formula & space group & theory & remark & calculated E$_{g}$ − STH level depth [eV] \\
\hline
B1 CsI & - & derived from HSE06, and from the study of self-trapping (r2SCAN+rVV10, with the carrier's self-interaction removed) & - & 2.74 \\
ScCs$_{3}$Br$_{6}$ & C2/c, #15 & derived from HSE06, and from the study of self-trapping (r2SCAN+rVV10, with the carrier's self-interaction removed) & - & 2.49 \\
InCs$_{3}$I$_{4}$ & R3m, #160 & derived from HSE06, and from the study of self-trapping (r2SCAN+rVV10, with the carrier's self-interaction removed) & - & 1.43 \\
glaserite-type K$_{3}$TmV$_{2}$O$_{8}$ & - & derived from HSE06, and from the study of self-trapping (r2SCAN, with the carrier's self-interaction removed) & 4f levels left out & 3.10 \\